Within transition-state theory on rev-vdW-DF2//r2SCAN+rVV10, MoCl5 adsorbed on a full inhibitor layer of HCOOH (bound by HCOOH + OH* → CHO2* + H2O; 4.1 per nm²), less one molecule per cell, on amorphous SiO2 with 4.1 OH/nm² (at a gas pressure of 10 Pa, in a 1.45 nm² simulation cell) (remark: not checked against measurements; one patch of a glass that a learned potential made; the slab has a lower form; with estimated vibrations) is found to have a log10 of the equilibrium fractional coverage by the intact molecule, ignoring reactions (400 °C) of -8.0.